DFT results

r2SCAN+rVV10 run on tetragonal ordered Mg0.5Zn0.5Se [P-4m2, tetragonal], silicon interstitial defect, chemically ordered alloy finished: QTAIM charge of the Si atom with the defect in the +2 charge state = 0.64 e, QTAIM charge of the Si atom with the defect in the +1 charge state = 0.55 e, QTAIM charge of the Si atom with the defect in the 0 charge state = 0.28 e, QTAIM charge of the Si atom with the defect in the -2 charge state = -0.57 e
r2SCAN+rVV10 run on Bi3SbTe6 [R-3m], Si on Te's site, an ordered alloy, on the 6c site with 3 Bi neighbours at a mean 3.07 Å finished: QTAIM charge of the Si atom with the defect in the +4 charge state = 0.45 e, QTAIM charge of the Si atom with the defect in the 0 charge state = -0.06 e, QTAIM charge of the Si atom with the defect in the -2 charge state = -0.19 e
r2SCAN run on ordered Hf0.5Zr0.5O2 [P-1, triclinic], silicon-for-hafnium substitution, chemically ordered alloy (remark: this charge state isn't settled) finished: QTAIM charge of the Si atom with the defect in the +4 charge state = 3.31 e
r2SCAN run on rhombohedral YOF, silicon-for-fluorine substitution (remark: this charge state isn't settled) finished: QTAIM charge of the Si atom with the defect in the -1 charge state = -0.68 e